{"compound": "baddeleyite-type (P21/c) HfO₂ with 3.12% of O sites left empty and no charge compensation of the vacancies", "system": "clamped to the polar phase's (001) plane at +2% biaxial strain, in its own lowest orientation, Hf32O62 cell", "method": "r2SCAN+rVV10", "Z*(Hf), mean [e]": 5.05, "Z*(O), mean [e]": -2.61}
{"compound": "baddeleyite-type (P21/c) Hf₀.₂₅Zr₀.₇₅O₂ with 3.12% of O sites left empty and no charge compensation of the vacancies", "system": "stress-free, one quasi-random Zr24Hf8O62 cell", "method": "r2SCAN+rVV10", "Z*(Hf), mean [e]": 5.36, "Z*(Zr), mean [e]": 5.10, "Z*(O), mean [e]": -2.67}
{"compound": "P21/c HfO₂", "system": "clamped to the polar phase's (111) plane at +2% biaxial strain, in its own lowest orientation", "method": "r2SCAN+rVV10", "Z*(Hf), mean [e]": 5.16, "Z*(O), mean [e]": -2.58}
{"compound": "baddeleyite-type (P21/c) Hf₀.₇₅Zr₀.₂₅O₂ with 6.25% of O sites left empty and no charge compensation of the vacancies", "system": "stress-free, one quasi-random Hf24Zr8O60 cell", "method": "r2SCAN+rVV10", "Z*(Hf), mean [e]": 5.24, "Z*(Zr), mean [e]": 4.30, "Z*(O), mean [e]": -2.67}
{"compound": "tetragonal (P42/nmc) HfO2 with uncompensated vacancies on 1.56% of the O sites", "system": "clamped to the polar phase's (001) plane at -2% biaxial strain, in its own lowest orientation, Hf32O63 cell", "method": "r2SCAN+rVV10", "Z*(Hf), mean [e]": 5.23, "Z*(O), mean [e]": -2.66}
{"compound": "noncentrosymmetric orthorhombic Pca2₁ polymorph of Hf₀.₅Zr₀.₅O₂", "system": "(101) film at 0% biaxial strain, one quasi-random Hf16Zr16O64 cell", "method": "r2SCAN+rVV10", "Z*(Hf), mean [e]": 5.25, "Z*(Zr), mean [e]": 5.33, "Z*(O), mean [e]": -2.65}
{"compound": "tetragonal (P42/nmc) Hf0.5Zr0.5O2 with Se on 3.12% of the anion sites", "system": "stress-free, one quasi-random Hf16Zr16O62Se2 cell", "method": "r2SCAN+rVV10", "remark": "the tetragonal cell is distorted, and is tetragonal only on average", "Z*(Hf), mean [e]": 5.23, "Z*(Zr), mean [e]": 5.36, "Z*(O), mean [e]": -2.68, "Z*(Se), mean [e]": -1.67}
{"compound": "ferroelectric Pca21-phase Hf₀.₂₅Zr₀.₇₅O₂ with uncompensated V_O (1.56% of O sites)", "system": "stress-free, one quasi-random Zr24Hf8O63 cell", "method": "r2SCAN+rVV10", "Z*(Hf), mean [e]": 5.31, "Z*(Zr), mean [e]": 5.28, "Z*(O), mean [e]": -2.69}
{"compound": "nitrogen-doped polar orthorhombic HfO₂ (space group Pca2_1), N on 3.12% of anion sites, compensating V_O on 1.56% of O sites", "system": "(111) film at 0% biaxial strain, Hf32O61N2 cell", "method": "r2SCAN+rVV10", "Z*(Hf), mean [e]": 5.16, "Z*(O), mean [e]": -2.60, "Z*(N), mean [e]": -3.05}
{"compound": "polar orthorhombic (Pca21) HfO2 with N on 3.12% of the anion sites and F on 3.12% of the anion sites", "system": "stress-free, Hf32O60N2F2 cell", "method": "r2SCAN+rVV10", "Z*(Hf), mean [e]": 5.17, "Z*(N), mean [e]": -3.14, "Z*(O), mean [e]": -2.60, "Z*(F), mean [e]": -1.60}
{"compound": "monoclinic (P21/c) HfO2 with N on 9.38% of the anion sites and compensating vacancies on 4.69% of the O sites", "system": "stress-free, Hf32O55N6 cell", "method": "r2SCAN+rVV10", "Z*(Hf), mean [e]": 5.04, "Z*(O), mean [e]": -2.60, "Z*(N), mean [e]": -3.08}
{"compound": "tetragonal P42/nmc phase of Hf₀.₅Zr₀.₅O₂ with 1.56% of the O sublattice left vacant without charge compensation", "system": "clamped to the polar phase's (111) plane at -2% biaxial strain, in its own lowest orientation, one quasi-random Hf16Zr16O63 cell", "method": "r2SCAN+rVV10", "remark": "the tetragonal cell is distorted, and is tetragonal only on average", "Z*(Hf), mean [e]": 5.19, "Z*(Zr), mean [e]": 5.13, "Z*(O), mean [e]": -2.62}
{"compound": "t-Hf₀.₇₅Zr₀.₂₅O₂ (P42/nmc)", "system": "stress-free, one quasi-random Hf24Zr8O64 cell", "method": "r2SCAN+rVV10", "Z*(Hf), mean [e]": 5.30, "Z*(Zr), mean [e]": 5.38, "Z*(O), mean [e]": -2.66}
{"compound": "P21/c Hf₀.₂₅Zr₀.₇₅O₂", "system": "stress-free, one quasi-random Zr24Hf8O64 cell", "method": "r2SCAN+rVV10", "Z*(Hf), mean [e]": 5.21, "Z*(Zr), mean [e]": 5.28, "Z*(O), mean [e]": -2.63}
{"compound": "tetragonal P42/nmc phase of Hf₀.₅Zr₀.₅O₂ with 3.12% of the O sublattice left vacant without charge compensation", "system": "clamped to the polar phase's (111) plane at +2% biaxial strain, in its own lowest orientation, one quasi-random Hf16Zr16O62 cell", "method": "r2SCAN+rVV10", "remark": "the tetragonal cell is distorted, and is tetragonal only on average", "Z*(Hf), mean [e]": 5.31, "Z*(Zr), mean [e]": 5.05, "Z*(O), mean [e]": -2.67}
{"compound": "tetragonal (P42/nmc) HfO2 with N on 1.56% of the anion sites and F on 1.56% of the anion sites", "system": "stress-free, Hf32O62NF cell", "method": "r2SCAN+rVV10", "Z*(Hf), mean [e]": 5.25, "Z*(O), mean [e]": -2.63, "Z*(F), mean [e]": -1.61, "Z*(N), mean [e]": -3.24}